Calculated properties

KLaTi2O6 [Pmm2] by DFT-PBEsol => enthalpy of formation -3.2 eV atom⁻¹
Zr2TaNbN4 [#11], superlattice, 2/2 stacking by DFT (r2SCAN) => average volume per atom 11 A^3/atom
ZrTaCP [#123] by LAK => electronic density of states near the Fermi level (within about 0.4 eV) 0.378 states/eV per atom
IrNi3 [#166] by r2SCAN+rVV10 => electronic density of states near the Fermi level (within about 0.4 eV) 1.159 states/eV per atom, spin polarization P close to the Fermi level -55.94 %, largest on-site spin moment 0.923 μ_B
LaPt2AlSi [#129] by DFT-PBE => calculated energy band gap 0.0 eV
LiCuClBr [#6], superlattice, 1/1 stacking by PET-OMat-S (machine-learned potential) => θ_D from elastic constants 195.7 K
InAlO3 [P63/mmc] by DFT (r2SCAN) (remark: doubtful: it includes the strain energy of another functional's geometry) => enthalpy of formation -2.6 eV atom⁻¹
Fe4NiPtB6 [#38], superlattice, 1/1 stacking by DFT-PBE => magnetic moment 0.2 Bohr magnetons per atom
NaCuIn2I8 [#156], superlattice, 1/1 stacking by DFT (LDA) => electronic density of states near the Fermi level (within about 0.4 eV) 0.749 states/eV per atom, largest on-site spin moment 0.000 μ_B
SnPtS2SeTe [#6], superlattice, 2/2 stacking by DFT-PBEsol => ρ 6.962 g/cm3, mean NN distance 2.525 Å, lattice constant a 5.723 Å, b 3.765 Å, unit-cell parameter c 12.94 Å, β (conventional cell) 90.42 degrees
Sb2SeTe2, 2D sheet, parallel-stacked bilayer, Te on top of Se by PBE+D3 (remark: doubtful) => CBM depth below vacuum 4.9 eV
MgPtHgSi [#186] by LAK (remark: doubtful: it includes the strain energy of another functional's geometry) => enthalpy of formation -0.1 eV atom⁻¹
WSSe, 2D sheet, double layer, 180° relative rotation, S facing a hollow of the other layer by PBE+D3(BJ) (remark: doubtful) => CBM depth below vacuum 3.3 eV
Co4Mn2TiSb [#129], superlattice, 2/2 stacking by DFT-PBE => ρ 8.210 g/cm3, mean NN distance 2.554 Å, lattice constant a 4.184 Å, unit-cell parameter c 11.91 Å, mean nearest-neighbour (NN) distance of titanium for a coordination number of 8 2.540 Å, mean nearest-neighbour (NN) distance of antimony for a coordination number of 8 2.596 Å
BN, sheet, two layers, turned 180°, N over B by PBE+D2 => CBM depth below vacuum 1.5 eV
SnSeTe, 2D sheet, parallel-stacked bilayer, Te on top of Sn by revPBE+D3(BJ) => electronic density of states near the Fermi level (within about 0.2 eV) 0.386 states/eV per atom, bilayer binding energy 0.570 J/m2